First-principles data

When an O vacancy near the interface of orthorhombic Hf0.5Zr0.5O2(100) on amorphous SiO2 (0.3 Å into the orthorhombic Hf0.5Zr0.5O2 from interface 1, at a site bonded to 1 Hf + 1 Si + 1 Zr) is calculated with DFT-HSE06 (remark: one site in one model; this method missed its lab check), the transition level above valence band of amorphous SiO2 (0/-1) is 5.59 eV, the transition level below conduction band of amorphous SiO2 (0/-1) is 1.88 eV, the transition level above valence band of orthorhombic Hf0.5Zr0.5O2 (-1/-2) is 5.05 eV, the transition level below conduction band of orthorhombic Hf0.5Zr0.5O2 (-1/-2) is 0.52 eV, the transition level above valence band of amorphous SiO2 (-1/-2) is 5.62 eV and the transition level below conduction band of amorphous SiO2 (-1/-2) is 1.85 eV.
We ran ωB97X-D3(BJ) on gaseous IrCp(CO)(CNMe)⁻ (doublet, anion of: carbonyl(cyclopentadienyl)(methyl isocyanide)iridium) (remark: the ion is at best metastable) and found that its Hirshfeld charge on the Ir atom is 0.02 e, its Hirshfeld charge on the cyclopentadienyl ligand is -0.35 e, its Hirshfeld charge on the carbonyl ligand is -0.25 e, its Hirshfeld charge on the methyl isocyanide ligand is -0.41 e, its Hirshfeld spin population on the Ir atom is 0.20 and its Hirshfeld spin population on the cyclopentadienyl ligand is 0.12.
We ran DD-PBE0 on r2SCAN+rVV10 cells on amorphous GeO2 (remark: a learned potential made the glass) and found that its calculated gap with tail states is 7.73 eV.
We ran r2SCAN-D4/SMD//B3LYP-D4 on the aqueous cleavage of the Sn-O bond of Sn(OH)3-OGa(OH)2(H2O) (a cluster model of an oxide of In, Ga, Zn or Sn, such as IGZO or ITO) by F⁻ (3 extra explicit H2O, [etchant] = 1 M, incoming ligand coordinates to the metal first) (remark: this method missed its lab check; the change with temperature is unreliable; the metal has fewer neighbors than in many solids, so may react far more easily than its film; the metal may hold too few waters; ωB97M-V's barriers on metals are below measured ones; forms with a further bridge, which can be much lower, were left out) and found that its log10 of the Eyring rate per bond in s⁻¹ (80 °C, 1 mol/L of etchant) is 5.8.